Crystal & Case & Theory & Remark & Result \\
\hline
SiF4 adsorbed on α-cristobalite SiO2(101) with 4.9 single silanols per nm² & coverage 0.61 per nm², intact & HSE06-D3//r2SCAN+rVV10 & the same calculation in r2SCAN+rVV10 missed its lab check & adsorption energy, defined as E(adsorbate/surface) − E(surface) − E(free adsorbate) -0.33 eV \\
atomic Cl adsorbed on bare Si(111), with adatoms and rest atoms (2×2) & adsorbate surface density 0.65 × 10¹⁸ m⁻² & HSE06-D3//r2SCAN+rVV10 & the same calculation in r2SCAN+rVV10 missed its lab check; the gap nearly closes, so it's sensitive to the cell and method & adsorption energy, defined as E(adsorbate/surface) − E(surface) − E(free adsorbate) -4.06 eV; adsorption energy relative to ½ Cl₂ -2.74 eV \\
pyridine adsorbed on hydroxylated α-Al2O3(0001), with 15.3 bridging OH per nm² & intact molecule, surface coverage 0.73 nm^-2 & RPA+rSE@PBEsol//r2SCAN+rVV10 & not checked against measurements & adsorption energy, defined as E(adsorbate/surface) − E(surface) − E(free adsorbate) -0.56 eV \\